crystal, case, functional, remark, ΔEB(Ti 2p3/2) relative to the substrate line [eV]
bare C54-TiSi2(001), "surface Ti atom (bonded to 7 Si, and to O of the adsorbate; level with the adsorbate-free surface's top heavy atom) beside intact adsorbed acetone, coverage 0.64 per nm²", PBEsol ΔSCF on r²SCAN+rVV10 geometries, "its lab check passed, but had no case like this; the thin slab distorts; the surface is metastable, as it has a lower form", 0.54
clean TiN(100) surface, "surface Ti atom (bonded to H and 5 N; 0.1 Å above the adsorbate-free surface's top heavy atom) beside reacted EtCOOH (split into C3H5O2 (on Ti) and H (on Ti)), coverage 0.86 per nm²", RPBE ΔSCF on r²SCAN+rVV10 geometries, "its lab check passed, but had no case like this; other products may be lower", 0.20